the study of adsorption in HSE06+D4 (starting from r2SCAN's structures) run on Rh2HfSn (I4/mmm), (112) surface finished: adsorption energy of chlorine from HSE06 with the D4 dispersion correction = -2.01 eV, HSE06-D4 adsorption energy of CO = -1.61 eV, E_ads(Cl) − E_ads(CO) (HSE06+D4) = -0.40 eV
the study of adsorption in HSE06+D4 (starting from r2SCAN's structures) run on MAX-phase Ti₂GaC(10-10) surface finished: adsorption energy of chlorine from HSE06 with the D4 dispersion correction = -2.411 eV